| formula | symmetry | system | functional | remark | result |
|---|---|---|---|---|---|
| aqueous oxidation of the Si-Si bond of Si(SiH3)2(OH)-SiH3 (a cluster model of silicon) by H2O2 with H3O⁺ | - | +3 explicit H2O, [preassociated etchant] = 1 M, one-step oxidation | ωB97M-V/SMD//B3LYP-D4 | this method missed its lab check | free energy of activation ΔG_act (25 °C, max. rise from reactants or any prior minimum) 118.5 kJ mol⁻¹; common logarithm of the transition-state theory (TST) rate per bond per second with 1 molar pre-associated etchant at 25 °C -8.0 |
| adsorbate-free Ru (0001) facet | - | C atom (bonded to H, 2 C and Co; one of 5 alike) of intact adsorbed CoCp(CO)2, adsorbed at a surface density of 0.99 × 10¹⁴ per cm² | PBEsol ΔSCF on r2SCAN+rVV10 geometries | its lab check passed, but had no case like this; at best metastable, as a reacted form is lower | binding energy E_b of the carbon 1s level with respect to the Fermi energy after calibration to one experimental line 284.49 eV |
| vapor-phase elimination of atomic H from CrO₂H₂ to give CrO₂H | - | - | B2GP-PLYP-D3(BJ)//ωB97X-D3(BJ) | not checked against measurements; the double hybrid and the other functionals disagree; spin-contaminated | 0 K bond dissociation energy 4.46 eV |
| EtOH adsorbed on bare Pt(111) | - | coverage 0.94 per nm², intact | r2SCAN+rVV10 | this method missed its lab check | adsorption energy, negative when adsorption is favourable -0.83 eV |
| cubic Y₂O₃ | - | H_O | DD-RSH-CAM | this charge state isn't settled | nearest-neighbour distance d_NN of H (neighbour: Y), charge -2 2.30 Å; off-centre displacement of the H atom at charge -2 2.33 Å |
| the aqueous cleavage of the Si-H bond of Si(AsH2)(SiH3)(OH)-H (a cluster model of silicon with arsenic) by OH⁻ | - | 3 further explicit waters, etchant at 1 mol/L, associative path | PBE0-D3(BJ)/SMD//B3LYP-D4 | this method missed its lab check; in ωB97M-V/SMD it lies below a neighboring minimum, so is no barrier from that side | ΔG(separated reactants → H-transfer TS3) at 25 °C 16.6 kJ mol⁻¹ |
| α-Al₂O₃ | - | C_O, charge +1, spin 1/2, about C1 symmetry, nucleus: Al with 5 O at 1.85 to 2.00 Å and 1 C at 2.06 Å, 2.06 Å from the atom with the most spin | DD-PBE0 on HSE06 geometries | this charge is never the stable one | e²qQ/h of ²⁷Al -4.11 MHz; Voronoi spin population of the atom 0.035 electrons |
| CF₂C(O)CC(CF₃)O adsorbed on the Rh (211) facet | - | - | rev-vdW-DF2 | - | minimum adsorbate–surface O–Rh distance 2.01 Å; minimum adsorbate–surface C–Rh distance 2.02 Å; d_max(O-C) within the adsorbate 1.32 Å; longest intra-adsorbate C-C bond length 1.54 Å; d_max(C-F) within the adsorbate 1.38 Å |
| cubic Ge | Fd3̄m, No. 227 | 1/6[112̄](111) slip, glide set, ε_⊥ = −3% (tension positive), work against the corresponding fixed normal stress included | r2SCAN meta-GGA | - | magnitude of the slip displacement vector 2.318 Å |
| amorphous InGaZnO_x (In/Ga/Zn molar ratio 10/1/1) | - | Ga atom (bonded to 4 O; 2.74 Å from the defect) at interstitial H (charge +1; as a hydroxyl; nearest metals In at 2.5 Å, In at 2.7 Å, Ga at 2.7 Å, In at 2.8 Å and In at 2.9 Å) | r2SCAN meta-GGA | not checked against measurements; a learned potential made the glass; includes a lasting rearrangement of the glass; without the cell's charged background, about 0.2 eV higher per unit of positive charge; with the core hole its sign may differ | initial-state chemical shift of the Ga 1s binding energy from its mean in the defect-free film -0.05 eV; initial-state ΔBE(Ga 1s) vs. the same atom without the defect 0.12 eV |
| ZrO₂ (polar orthorhombic, No. 29) doped with In and Ta on 6.25% and 6.25% of the cation sites respectively | - | fully relaxed, single Zr₂₈In₂Ta₂O₆₄ SQS | r2SCAN+rVV10 | - | one third of the trace of the static dielectric tensor at fixed strain 25.0; low-frequency dielectric constant along [100], the long axis, at constant strain 21.4; static dielectric constant along b at fixed strain 26.9; polar-axis (c) static dielectric constant, strain-clamped 26.7 |
| hydroxylated rutile SnO2(110), with 4.7 terminal OH and 4.7 bridging OH per nm² | - | reaction O-H* + SnI4 → O-SnI3* + HI (first ligand exchange), 1.29 nm² cell | r2SCAN+rVV10 | not checked against measurements; includes a rearrangement after desorption; other bonds change too; sensitive to the slab's thickness | E_des of the gaseous product -0.18 eV |
| adsorbed C₂H₅ species on the N-terminated (101̄1) facet of ε-phase TaN | - | - | optB88-vdW//rev-vdW-DF2 | the same calculation in rev-vdW-DF2 missed its lab check | formation energy with CH₄(g) and H₂(g) as reference states 0.11 eV |
| gaseous SnBr3I | - | name: tribromoiodotin | CCSD(T)//ωB97X-D3(BJ) | not checked against measurements | ionization energy without geometry relaxation 10.15 eV; IP_ad 9.81 eV; adiabatic electron affinity (AEA) 2.60 eV |
| cubic Ir | Fm3̄m, No. 225 | yttrium on an iridium site at a coherent twin boundary (CTB) on (111) | PBEsol on r2SCAN geometries | not checked against measurements; the reference site may not be converged | ΔE_seg (site adjacent to the fault plane, nearest position, negative = segregation favored) -0.118 eV; E_seg at the most stable site near the fault, negative for binding -0.175 eV |
| amorphous In-Zn oxide (In:Zn = 1:3) | - | Zn atom (bonded to 4 O; 3.94 Å from the defect) at an O vacancy holding one H (charge -1; as H on metal; the missing O was bonded to 1 In and 3 Zn; nearest metals In at 1.4 Å, Zn at 1.8 Å, Zn at 2.1 Å, Zn at 2.7 Å and Zn at 3.3 Å) | LAK on r2SCAN geometries | such values missed their lab check; a learned potential made the glass; it may ionize in a larger cell; metals trap two of the electrons, and in HSE06 such forms are almost never as stable as charge +1 | C_Q(⁶⁷Zn) 16.5 MHz |
| Si | - | Cᵢ, charge -1, spin 1/2, about Cs symmetry, nucleus: Si with 4 Si at 2.37 to 2.44 Å, 3.36 Å from the atom with the most spin | HSE06 hybrid DFT | the isotropic part lacks core polarization | isotropic HFCC of ²⁹Si -61.4 MHz; ²⁹Si dipolar hyperfine coupling T (A∥ = a_iso + 2T) 2.50 MHz |
| strained SiO₂ etching by OH⁻(aq) (ring cluster SiF₂O(SiH₂O), Si-O bond broken at SiF₂-O) | - | associative pathway, 3 additional explicit waters, etchant concentration 1 mol/L | DLPNO-CCSD(T)/CBS//B3LYP-D4 plus ωB97M-V/SMD solvation | this method missed its lab check; no saddle was found, so a constrained structure stands in for it; in ωB97M-V/SMD it lies below a neighboring minimum, so is no barrier from that side | first transition-state free energy with respect to infinitely separated reactants (silicon–oxygen bond formation and hydrogen transfer, 25 °C) 37.1 kJ mol⁻¹ |
| monoclinic InGaZnO₄ (indium gallium zinc oxide) | P2/m, No. 10 | Al_Ga-Vac_O associate, cations ordered, O site, first shell of 2 Ga + 2 Zn with mean distance 1.99 Å, m_tot = 1 μB at q = +1 and 0 μB at q = 0, metastable (not lowest-energy) state at q = +1 | HSE06 hybrid DFT | one charge is never the lowest (negative U); the pair isn't bound at some charges; such values missed their lab check | full width at half maximum of the emission band at 0 K for hole capture at charge 0 0.46 eV |
| gas-phase reaction Ga(MeCp)3 → Ga(MeCp)2 + MeCp | - | - | a collision-limit estimate on CCSD(T)//PBE0-D3(BJ) | not checked against measurements | upper limit of log10 k∞ (k∞ in s⁻¹) at 200 °C -6.5; upper limit of log10 k∞ (k∞ in s⁻¹) at 300 °C -1.7; upper limit of log10 k∞ (k∞ in s⁻¹) at 400 °C 1.7 |
| a-InGaO (In:Ga = 1:1) | - | O atom (bonded to 2 In and 1 Ga at 1.82 to 2.11 Å), pristine structure from quench run 4 | r2SCAN meta-GGA | such values missed their lab check; a learned potential made the glass | oxygen-17 quadrupolar coupling C_Q 4.24 MHz; electric-field-gradient (EFG) asymmetry η 0.52 |
| trigonal intermetallic Pd₂Al₃ | P3̄m1, No. 164 | (0001) face, D513 structure, 15.5 Å slab, relaxed in the 1×1 cell, cut between atomic planes 1.50 Å apart, with Al outermost on both sides | r2SCAN meta-GGA | - | workfunction 4.4 eV |
| monoclinic HfO2 | P21/c | C on O's site next to S on O's site, charge -2, at a 4-fold site of O and a 3-fold site of O, C1 symmetry, atom: the defect's C, with 4 Hf and 1 O as neighbours | r2SCAN meta-GGA | - | ω_E (stiffest axis, all other atoms clamped) 822 1/cm; second-highest vibrational wavenumber from the single-atom partial Hessian (all other atoms frozen) 677 1/cm; single-atom vibrational frequency in the softest direction with all other atoms frozen 635 1/cm |
| amorphous InGaZnO_x (In/Ga/Zn molar ratio 3/1/2) | - | O atom (bonded to 2 In and 1 Ga; 2.92 Å from the defect) at an O vacancy holding one H (charge -1; as H on metal; the missing O was bonded to 3 In and 1 Zn; nearest metals In at 1.7 Å, In at 2.1 Å, In at 2.5 Å, In at 2.7 Å and Zn at 3.7 Å) | r2SCAN meta-GGA | such values missed their lab check; a learned potential made the glass; it may ionize in a larger cell; metals trap two of the electrons, and in HSE06 such forms are almost never as stable as charge +1 | oxygen-17 quadrupolar coupling C_Q 5.14 MHz; electric-field-gradient (EFG) asymmetry η 0.58 |